Computed values

Compound & System & Theory & Remark & Transition level above valence band of amorphous InGaZnO4 (+1/-1) [eV] \\
\hline
Cu_Ga near the a-SiO2/a-InGaZnO4 interface & 2.8 Å into the a-InGaZnO4 from interface 1 & HSE06 hybrid DFT & one site in one model; includes a wider rearrangement of the stack; involves a charge at which the stack's own anions bond to each other & 1.15 \\